First-principles data

formula & system & theory & shortest N-Ag distance from the solute [Å] & Bader charge of the N solute [e] & Voronoi volume of the N solute [Å³] \\
\hline
N impurity at the Σ5 (210)[001] symmetric tilt grain boundary in face-centered cubic Ag & most energetically favourable site, 1 impurity atom per 0.75 nm² & r²SCAN & 2.21 & -1.01 & 12.1 \\